Simulation summary

## tetragonal FeGaMn2 [P4/mmm]
r2SCAN meta-GGA results
remark: doubtful: it relaxed to a cell whose proportions differ from the given one's by over 8%
longitudinal speed of sound in a polycrystal: 5.576 km/s
transverse speed of sound in a polycrystal: 3.187 km/s
elastic Debye temperature: 444.0 K

## cubic Cr4TiV [F-43m]
MACE-MPA-0 (machine-learned potential) results
longitudinal speed of sound in a polycrystal: 6.359 km/s
transverse speed of sound in a polycrystal: 3.047 km/s
elastic Debye temperature: 432.9 K

## MoP2 [Fd-3m]
PET-MAD-S 1.6 (machine-learned potential) results
longitudinal speed of sound in a polycrystal: 5.148 km/s
transverse speed of sound in a polycrystal: 1.192 km/s
elastic Debye temperature: 112.6 K

## TaFe4Pd [F-43m]
MACE-MPA-0 (machine-learned potential) results
longitudinal speed of sound in a polycrystal: 5.601 km/s
transverse speed of sound in a polycrystal: 3.018 km/s
elastic Debye temperature: 425.3 K

## orthorhombic Al2AsIn2PSb2 [Pmm2]
MACE-MPA-0 (machine-learned potential) results
longitudinal speed of sound in a polycrystal: 4.353 km/s
transverse speed of sound in a polycrystal: 2.286 km/s
elastic Debye temperature: 249.2 K

## monoclinic NaS2SeTl [Cc]
r2SCAN meta-GGA results
longitudinal speed of sound in a polycrystal: 2.628 km/s
transverse speed of sound in a polycrystal: 1.401 km/s
elastic Debye temperature: 154.4 K

## Sr4Sn2Si3Ge [Cm]
DFT (PBEsol) results
longitudinal speed of sound in a polycrystal: 4.299 km/s
transverse speed of sound in a polycrystal: 2.527 km/s
elastic Debye temperature: 280.2 K

## cubic Ba3MgO [Pm-3m]
PET-OMAD-S (machine-learned potential) results
longitudinal speed of sound in a polycrystal: 2.992 km/s
transverse speed of sound in a polycrystal: 1.399 km/s
elastic Debye temperature: 145.6 K

## monoclinic Ir3Ni2RuSc6 [C2/m]
DFT (PBEsol) results
remark: doubtful: it relaxed to a cell whose proportions differ from the given one's by over 8%
longitudinal speed of sound in a polycrystal: 5.107 km/s
transverse speed of sound in a polycrystal: 2.617 km/s
elastic Debye temperature: 347.2 K

## monoclinic Al3InP4 [Cm]
PET-OMAD-S (machine-learned potential) results
longitudinal speed of sound in a polycrystal: 6.437 km/s
transverse speed of sound in a polycrystal: 3.478 km/s
elastic Debye temperature: 414.9 K

## cubic Ir3PtSn8 [Pm-3m]
SevenNet-l3i5 (machine-learned potential) results
longitudinal speed of sound in a polycrystal: 3.437 km/s
transverse speed of sound in a polycrystal: 1.249 km/s
elastic Debye temperature: 149.6 K

## cubic CaF6NaRb2 [Fm-3m]
PET-MAD-S 1.6 (machine-learned potential) results
longitudinal speed of sound in a polycrystal: 4.056 km/s
transverse speed of sound in a polycrystal: 2.075 km/s
elastic Debye temperature: 267.6 K

## Na2Li2Zn2Se3S [Cm]
HSE06 hybrid DFT results
longitudinal speed of sound in a polycrystal: 4.123 km/s
transverse speed of sound in a polycrystal: 2.335 km/s
elastic Debye temperature: 282.6 K

## cubic Al3N4Ti [Pm-3m]
DFT (PBEsol) results
longitudinal speed of sound in a polycrystal: 11.01 km/s
transverse speed of sound in a polycrystal: 6.769 km/s
elastic Debye temperature: 1083 K

## orthorhombic Ga3Mo3Nb3ScTi2 [Cmm2]
DFT (PBEsol) results
remark: doubtful: it relaxed to a cell whose proportions differ from the given one's by over 8%
longitudinal speed of sound in a polycrystal: 5.772 km/s
transverse speed of sound in a polycrystal: 3.096 km/s
elastic Debye temperature: 407.4 K

## YNbAl4 [F-43m]
HSE06 hybrid DFT results
longitudinal speed of sound in a polycrystal: 7.059 km/s
transverse speed of sound in a polycrystal: 4.310 km/s
elastic Debye temperature: 543.0 K